DFT results

DFT (r2SCAN) run on monoclinic Mg₃SbAs₅ [No. 9] finished: formation energy referenced to the Cmce phases of MgSb₂ and MgAs₂ = 16.12 meV/atom